DFT results

formula  case  functional  remark  log10 of the forward rate constant in s⁻¹ (200 °C)  log10 of the forward rate constant in s⁻¹ (300 °C)  log10 of the forward rate constant in s⁻¹ (400 °C)
reaction Ru(C6H6)(chd)* → Ru(cyclo[CCHCHCHCHCH])(chd)* + H* on Ru(0001) precovered with 1.3 chd per nm²  1.59 nm² cell, chd: 1,3-cyclohexadiene  harmonic transition-state theory on r2SCAN+rVV10//rev-vdW-DF2  the same calculation in rev-vdW-DF2 missed its lab check on clean surfaces' barriers; the search may have missed a lower arrangement of the layer; may be too fast, as any rise to the separated fragments isn't counted  7.0  8.1  8.9